Computed values

r²SCAN run on AuCuY2 (space group P2_1/m, monoclinic) finished: nearest neighbours (Cu–Au) = 2.83 Å, nearest neighbours (Y–Cu) = 2.95 Å, nearest neighbours (Y–Au) = 2.97 Å
r²SCAN run on SnRhLiO4 (space group Imma, orthorhombic) finished: mean Bader basin volume (Li) = 3.5 Å³, mean Bader basin volume (Rh) = 12.0 Å³, mean Bader basin volume (Sn) = 10.1 Å³, mean Bader basin volume (O) = 14.1 Å³
r2SCAN+SOC run on K3Tl2GaBr6 (space group C2/m) finished: valence spin splitting = 0.00 meV, valence spin splitting coefficient α = 0.00 eV Å, conduction spin splitting = 0.00 meV, conduction spin splitting coefficient α = 0.00 eV Å
r2SCAN+rVV10 run on RuHg3O2F6 (space group P-3m1, trigonal) finished: mean electron effective mass = 34.00 electron masses
HSE run on Co2FeGeO6 (space group R3) finished: sizes of the largest moments within atomic spheres (Fe) = 3.97 μB, sizes of the largest moments within atomic spheres (Co) = 2.59 μB, sizes of the largest moments within atomic spheres (O) = 0.14 μB
HSE run on BaSrSb2 (space group P-62m) finished: calculated least direct gap = 1.20 eV, calculated band gap with spin-orbit coupling = 0.42 eV, calculated least direct gap with spin-orbit coupling = 1.17 eV
r²SCAN run on AuCuLa3 (space group Cmcm, orthorhombic) finished: calculated band gap = 0.00 eV
r2SCAN+rVV10 run on PdRb2Br3F (space group Amm2, orthorhombic) finished: calculated band gap = 1.37 eV